Calculations on a Ce_Si center in zinc-blende Ge0.5Si0.5 with r2SCAN meta-GGA yield a d_NN(Ce–Ge) at q = 0 of 2.77 Å and a Δr(Ce) from the lattice site, q = 0 of 1.13 Å.